Simulation summary

crystal, space group, system, theory, remark, result
densified vitreous SiO₂, -, "one NH3 molecule, energetically preferred site in one glass model, centered 2.07 Å from the nearest atom of the unperturbed network, closest approach H–O at 1.91 Å", r²SCAN+rVV10, not checked against measurements; the glass is a bond-switching model, "insertion energy (from the gas phase, negative when bound) -0.79 eV; E_sol(with ZPE) − E_sol(without ZPE) 0.18 eV"
interstitial O in amorphous In-Ga-Zn oxide (In:Ga:Zn = 2:3:1), -, "at a site where it rests at charge 0 as a peroxide ion, with O bonded to Ga at 1.95 Å, In at 2.11 Å, and O bonded to Ga at 2.09 Å, In at 2.17 Å, In at 2.27 Å, Fermi level at the conduction band minimum, against ½O2", DD-PBE0, "a learned potential made the glass; not checked against measurements, and a related check on crystals missed; one site in one model", ΔE_f (charge 0) 0.92 eV; ΔE_f (charge -2) -2.30 eV
OH-terminated a-Ta₂O₅ with 4.7 HF/nm² adsorbed (rearranged structure), -, "removal of one surface atom as H2O(g), cell area 1.27 nm²", RPBE//r²SCAN+rVV10, "not checked against measurements; a rebuilt layer, which a real surface needn't reach; an upper bound; one patch of a glass that a learned potential made", "energy required for removal at the least strongly held site found, any ligands being taken from the surface 0.52 eV"
amorphous InGaZnO₄ cooled from the melt at 270 K/ps, -, "O atom (bonded to 1 In and 2 Ga; 3.08 Å from the defect) at an O vacancy (charge 0; the missing O was bonded to 1 In, 1 Ga and 2 Zn; nearest metals Ga at 1.5 Å, In at 1.9 Å, Zn at 2.2 Å, Zn at 2.5 Å and In at 3.5 Å)", r2SCAN meta-GGA, not checked against measurements; a learned potential made the glass; with the core hole its sign may differ, O 1s BE shift (initial state only) vs. mean O BE of the defect-free film 0.40 eV; initial-state oxygen 1s core-electron binding energy minus that of the same atom without the defect -0.21 eV
inward diffusion of O at the Ru/Si-terminated CsCl-type RuSi(110) surface, -, "1.4 O atoms per nm², from the lowest-energy adsorption site to the lowest-energy subsurface site at depth ≤ 2.15 Å", rev-vdW-DF2 + harmonic transition-state theory, not checked against measurements, log10 k (k in s⁻¹) at 200 °C -22.1; log10 k (k in s⁻¹) at 300 °C -16.0; log10 k (k in s⁻¹) at 400 °C -11.7
4H-SiC, P63mc, "N on C's site next to interstitial F, 4H polytype, charge +1, spin 1/2, on the quasi-cubic site of C, about Cs symmetry, nucleus: N with 3 Si at 1.79 to 1.91 Å and 1 F at 1.95 Å, part of the defect and with the most spin", r²SCAN on HSE06 geometries, this charge is never the stable one; in a test radical the isotropic part was over 25% off the all-electron value, isotropic hyperfine parameter A_iso of ¹⁴N 51.6 MHz; ¹⁴N anisotropic hyperfine constant b (A∥ = a + 2b) 34.2 MHz
a-InGaZnO (In:Ga:Zn = 4:1:1), -, "O atom (bonded to 2 In and 2 Ga; 3.66 Å from the defect) at an O vacancy holding one H (charge +1; as H on metal; the missing O was bonded to 2 In, 1 Ga and 1 Zn; nearest metals Ga at 2.0 Å, Zn at 2.2 Å, In at 2.4 Å, In at 2.6 Å and In at 2.8 Å)", HSE06 on r²SCAN geometries, such values missed their lab check; a learned potential made the glass, C_Q(¹⁷O) 2.87 MHz
clean W(110) surface, -, "reaction HfCl4 → HfCl3* + Cl* at a full inhibitor layer of trimethoxy(phenyl)silane (bound by SiPh(OMe)3 → SiC9H13O3* + ½ H2; 1.3 per nm²), less one molecule per cell,, supercell area of 1.48 nm²", r²SCAN+rVV10, -, Bader charge of the reacting W atom at the transition state 0.08 e; Bader charge of the reacting Hf atom at the transition state 1.85 e; Bader charge of the reacting Cl atom at the transition state -0.67 e
orthorhombic Ta-Pt compound TaPt₃, Pmmn, r2SCAN-optimized geometry with lattice parameters a < c < b, r²SCAN+SOC + Boltzmann transport with a constant mean free path, the same calculation in r2SCAN missed its lab check; so anisotropic that a polycrystal's value can lie far from the mean, apparent charge-carrier density from the modulus of the mean Hall constant at 295 K 2.21 ×10²² cm⁻³; Hall-effect mobility at 295 K per nm of carrier mean free path 1.53 cm²/Vs
beta-Ga₂O₃, C2/m, "Fe dopant on a Ga site, 4i lattice site, nearest-neighbour shell of 6 O atoms, mean separation 2.00 Å", DD-RSH-CAM, the carriers may be the host's own; a charge may not be stable; this method missed its lab check on levels, emission linewidth at 300 K for electron capture by the +3 charge state 0.68 eV
bare (100) face of TiN, -, "butanal adsorbed, supercell area of 1.16 nm²", optB88-vdW//r²SCAN+rVV10, not checked against measurements, "molecular adsorption energy, E(surface + molecule) − E(surface) − E(molecule) -1.39 eV"
polar o-phase of HfO₂ (Pca2₁), -, "coherent (nucleation-free) switching with polar-spacer role reversal, (101) film, 0% biaxial strain", HSE06 on r²SCAN+rVV10 geometries, -, calculated VBM–CBM gap (at the transition state) 6.53 eV